[transition-state theory on HSE06-D3(BJ)//r2SCAN+rVV10] a-SiO₂ with an OH site density of 4.1 sites/nm², reaction [C4H9O3P]H* + Hf(NEtMe)4 → [C4H9O3P]Hf(NEtMe)3* + HNEtMe (Hf(NEtMe)4 = tetrakis(ethylmethylamido)hafnium) at a full inhibitor layer of butylphosphonic acid (bound by BuPO3H2 + OH* → PC4H10O3* + H2O; 3.4 per nm²), 1.45 nm² cell, gas at 10 Pa (remark: not checked against measurements; from a constrained structure, not a true saddle; one patch of a glass that a learned potential made; the slab has a lower form; the top may be a constrained point on the way into the layer; with estimated vibrations): Arrhenius activation energy for reaction from the adsorbed state (250 °C) = 0.83 eV, log k (base 10, k in s⁻¹) for the surface reaction from the adsorbed state at 250 °C = 1.1, log10 of the reaction probability at 250 °C = -10.7
[r2SCAN+rVV10] bare (100) face of TiN, bis(ethylcyclopentadienyl)ruthenium adsorbed on a full inhibitor layer of hexafluoroacetylacetone (enol) (bound by Hhfac → C5HO2F6* + ½ H2; 2.8 per nm²), less one molecule per cell,, 1.78 nm² cell (remark: not checked against measurements; its electronic state is in doubt): molecular ΔE_ads (negative for binding) = -0.68 eV
[LAK on r2SCAN geometries] amorphous In₂O₃, O atom (of a hydroxyl; neighbours In at 2.19 Å (which has 5 O), In at 2.24 Å (7 O), In at 2.28 Å (6 O); H at 1.004 Å; 1.0 Å from the defect) at interstitial H (charge -1; as a hydroxyl; nearest metals In at 2.4 Å, In at 2.5 Å, In at 2.6 Å, In at 2.8 Å and In at 3.1 Å) (remark: such values missed their lab check; a learned potential made the glass; the structure isn't a minimum in HSE06; metals trap two of the electrons, and in HSE06 such forms are almost never as stable as charge +1; includes a lasting rearrangement of the glass): nuclear quadrupole coupling constant C_Q of ¹⁷O = -3.71 MHz, quadrupole asymmetry parameter η = 0.58
[PBEsol on r2SCAN+rVV10 geometries] T-phase (P42/nmc) HfO₂ (112) film with 6 layers of metal ions and vacuum on both sides, indexed on a 3.6 × 3.6 × 5.2 Å cell, bare, held to its symmetry (remark: not checked against measurements): energy of the parent bulk crystal relative to the bulk monoclinic (P21/c) phase = 134.8 meV per cation
[ωB97M-V//r2SCAN+rVV10 with a CCSD(T) cluster correction] amorphous Si₃N₄ with 4.3 NH₂ and 4.3 NH per 100 Å² of surface, reaction N-H* + BCl3 → N-BCl2* + HCl, 1.16 nm² cell (remark: not checked against measurements; its edge-sharing tetrahedra may be unusually reactive; one patch of a glass that a learned potential made; the adsorbed by-product has given its proton to another atom; the slab has a lower form): adsorbed-product state energy with respect to the isolated reactants = -1.38 eV, energy required to desorb the gaseous product = 0.71 eV
[scalar-relativistic PBE0] an isolated pair of neutral Br and Rh atoms, lowest electronic state found, classical scattering by the repulsive part of the potential, by centre-of-mass energy (remark: not checked against measurements): momentum-transfer cross section at 100 eV = 4.50 Å², momentum-transfer cross section at 300 eV = 2.94 Å², momentum-transfer cross section at 1000 eV = 1.62 Å², momentum-transfer cross section at 3000 eV = 0.851 Å²
[PBEsol ΔSCF on r2SCAN+rVV10 geometries] bare (110) face of GaAs, O atom (bonded to H and C, and to Ga of the surface) of intact adsorbed EtOH, coverage 0.74 per nm² (remark: its lab check passed, but had no case like this): O 1s core-level binding energy (CLBE, from the surface's pre-adsorption vacuum level, aligned to one measured peak) = 538.36 eV
[r2SCAN-D4//ωB97X-D3(BJ)] pre-reaction complex for the gas-phase abstraction reaction In(CH₃)₃ + Cl → In(CH₂)(CH₃)₂ + HCl, doublet (remark: not checked against measurements): H − H(separated reactants) at 298 K = -206.6 kJ/mol
[r2SCAN+rVV10] bare (100)-oriented silicon surface with asymmetric dimers in a primitive (2×2) pattern, C atom (bonded to O and 2 C, and to Si of the surface) of intact adsorbed acetylacetone (enol), coverage 0.85 per nm² (remark: at best metastable, as a reacted form is lower): length of the C–O bond = 1.45 Å, min. C-C bond distance = 1.50 Å, length of the longest carbon–carbon bond = 1.52 Å, length of the C-Si bond to the substrate = 1.95 Å, vertical distance above the highest heavy atom of the adsorbate-free surface = 1.6 Å
[DFT (r2SCAN)] a-InGaZnO (In:Ga:Zn = 5:1:3), Zn atom (bonded to 4 O; to 5 O without the defect; 3.71 Å from the defect) at interstitial H (charge -1; as H on metal; nearest metals In at 1.8 Å, Zn at 1.9 Å, In at 2.3 Å, Ga at 2.5 Å and Zn at 3.4 Å) (remark: such values missed their lab check; a learned potential made the glass; usually not the lowest form at this charge): ⁶⁷Zn NMR quadrupolar coupling parameter C_Q = -27.0 MHz, quadrupole asymmetry parameter η = 0.56
[DFT-LDA] PrAlO₃ crystallized in a perovskite lattice, stress-free, space group R-3c, pseudocubic axes a ≤ b ≤ c, single domain at 0 K and fixed strain: static k-value in the a direction = 22.6, static relative permittivity along the b axis = 22.7, static relative permittivity along the c axis = 22.7
[rev-vdW-DF2//r2SCAN+rVV10] hydroxylated monoclinic ZrO₂ (1̄11) surface with a bridging OH density of 4.5 nm⁻², reaction O-H* + MoCl5 → O-MoCl4* + HCl at a full inhibitor layer of butylphosphonic acid (bound by BuPO3H2 + OH* → PC4H10O3* + H2O; 4.5 per nm²), less one molecule per cell,, 1.33 nm² cell (remark: not checked against measurements; a surface atom is drawn up, over an unknown barrier; other bonds change too; the reference layer relaxed to a lower form; the separated products may be too high): net reaction energy with reactants and products at infinite separation = -0.81 eV
[DFT (r2SCAN)] Ti [P63/mmc], I1 stacking fault on (0001), under 3% compressive strain along the plane's normal, counting the work against that constant stress (remark: rough): excess volume per unit fault area, ΔV/A = 0.05 Å
[r2SCAN+rVV10] GaEt3 adsorbed on Ru(0001), with a quarter layer of O in hcp hollows (2×2), coverage 0.99 per nm², intact (remark: at best metastable, as a reacted form is lower in r2SCAN+rVV10): shortest adsorbate–surface Ga–O distance = 2.06 Å, shortest adsorbate–surface H–Ru distance = 2.01 Å, maximum adsorption-induced C–H bond length change = 0.040 Å, maximum adsorption-induced Ga–C bond length change = 0.027 Å
[harmonic transition-state theory on rev-vdW-DF2] elementary step TiCl₂* → TiCl* + Cl* on the Al-terminated (110) surface of γ-TiAl (remark: this method missed its lab check on barriers): log10(k_f/s⁻¹) at 200 °C = 3.3, log10(k_f/s⁻¹) at 300 °C = 4.9, log10(k_f/s⁻¹) at 400 °C = 6.0, base-10 logarithm of the per-site reverse rate constant in s⁻¹ at 300 °C and unit coverages = 11.4
[ωB97M-V//ωB97X-D3(BJ)] I⁻ + MoCl⁺ ion-pair channel of gas-phase MoClI under electron impact (remark: not checked against measurements): minimum energy thermochemically required for the reaction at 0 K = 7.63 eV
[optB88-vdW//rev-vdW-DF2] ring-C6 adsorbed on Al/Ni-terminated NiAl(110), ring-C6: a ring of bare carbon atoms (remark: the same calculation in rev-vdW-DF2 missed its lab check): E_form using CH₄ gas and H₂ gas as references = 12.79 eV
[r2SCAN+rVV10] clean (110) surface of molybdenum, full inhibitor layer of CF3COOH (bound by CF3COOH → C2OF3* + O* + ½ H2), 1.54 nm² cell, 3.9 molecules per nm² (remark: this method missed its lab check on layers' densities and losses; the first product reacted further): average reaction energy per molecule = -3.87 eV, ΔE_r of re-attaching the weakest-held molecule = -2.77 eV
[r2SCAN-D4//ωB97X-D3(BJ)] gaseous Nb(OH)2⁻, triplet, anion of: dihydroxoniobium (remark: the singlet is spin-contaminated, so the true gap is probably about twice this): triplet-to-singlet electronic energy change = 0.10 eV
[PBE0-D3(BJ)/SMD//B3LYP-D4] formation of Si(OH)₃(OC(O)(CH₃)) and H₂O from CH₃COOH and Si(OH)₄ in water, undissociated molecules at 1 mol/L in pure water, no explicit solvent (remark: checked against only a few measurements): free energy of reaction ΔG_r (T = 25 °C) = 24.9 kJ/mol
[DD-PBE0] H interstitial in amorphous In-Ga-O (In:Ga = 1:5), Fermi level at the conduction band minimum, against ½H2 (remark: a learned potential made the glass; not checked against measurements): σ_Ef at the most stable site, over samples, q = +1 = 0.20 eV, σ(E_f) across samples (lowest-energy site, q = -1, only the hydride for q = -1) = 0.22 eV
[LAK on r2SCAN geometries] a-InGaZnO (In:Ga:Zn = 2:1:1), O atom (bonded to 2 Ga and 2 Zn at 1.91 to 2.13 Å), defect-free, quenched sample 2 (remark: such values missed their lab check; a learned potential made the glass; the sign means little, as η is near 1): nuclear quadrupole coupling constant C_Q of ¹⁷O = -2.42 MHz
[rev-vdW-DF2] HMe-amd adsorbed on Rh(111), HMe-amd: N,N'-dimethylacetamidine (remark: this method missed its lab check): binding energy to the surface (negative if bound) = -2.05 eV, formation energy E_f with respect to gaseous CH₄, NH₃ and H₂ = 2.49 eV
[PW6B95-D3(BJ)//ωB97X-D3(BJ)] gas-phase reaction HfCpCl3 + HOSiH2OSiH2OH → Hf(OSiH2OSiH2OH)Cl3 + CpH, second reactant: a molecular model of a pair of neighbouring silanols; surface modeled: silica (remark: not checked against measurements; the new group bends back onto the metal, which a surface may not allow): Δ_rH(298 K) = -28.6 kJ/mol
[r2SCAN on HSE06 geometries] InGaZnO4 [P2/m], Cr on Ga's site, Ga and Zn ordered in rows, charge +1, spin 1, about Cs symmetry, nucleus: In with 6 O at 2.16 to 2.27 Å, 3.61 Å from the atom with the most spin (remark: the isotropic part lacks core polarization): A_iso(¹¹⁵In) = 22.9 MHz, anisotropic ¹¹⁵In hyperfine interaction constant b (A∥ = a + 2b) = 1.39 MHz
[DFT (r2SCAN)] a-InGaZnO (In:Ga:Zn = 4:2:3), O atom (bonded to 1 In and 2 Ga; 3.75 Å from the defect) at an O vacancy holding one H (charge +1; as H on metal; the missing O was bonded to 3 In; nearest metals In at 2.0 Å, In at 2.2 Å, In at 2.2 Å, Ga at 3.0 Å and Zn at 3.1 Å) (remark: not checked against measurements; a learned potential made the glass; without the cell's charged background, about 0.2 eV higher per unit of positive charge; with the core hole its sign may differ): O 1s BE shift (initial state only) vs. mean O BE of the defect-free film = 0.36 eV, defect-induced initial-state shift in the O 1s binding energy of the same atom = 0.15 eV
[DFT (PBEsol)] tantalum metal (Ta) [Im3̄m], in biaxial tension in (111), equal strains in the plane, free along its normal: average biaxial true stress at 0.8% equibiaxial strain = 2.38 GPa, average biaxial true stress at 2% equibiaxial strain = 5.31 GPa, average biaxial true stress at 4% equibiaxial strain = 9.02 GPa, average biaxial true stress at 6% equibiaxial strain = 13.3 GPa
[DFT (PBEsol)] diffusion of the interstitial H in bulk MnP-type NiSi (remark: not checked against measurements): E_m = 0.33 eV
[DFT (r2SCAN)] hafnium orthosilicate (HfSiO₄) [I4₁/amd], Ru atom occupying a Hf lattice site: nearest-neighbour distance d_NN of Ru (neighbour: O), charge -4 = 2.10 Å, Ru off-site displacement, q = -4 = 0.73 Å
[TASK on r2SCAN geometries] Al-doped ZnO (P63mc, 6.25% of Zn sites substituted, 2.6×10²¹ cm⁻³), periodic array of neutral dopants, at the undoped r2SCAN lattice, no spin-orbit coupling (remark: the same calculation in HSE06 missed its lab check): calculated Δ(E_C − E_V) on doping for the host-like band edges = -0.151 eV
[ωB97M-V//ωB97X-D3(BJ)] gaseous CH3CH2CH2CH2OCO (remark: not checked against measurements): AEA = 1.42 eV
[r2SCAN+rVV10] isolated Mo adatom on the bare RuAl(110) surface (remark: this method missed its lab check on metal adatoms; the slab's magnetism may be an artefact): adatom adsorption energy, E_ads = E(slab+atom) − E(slab) − E(atom) = -4.520 eV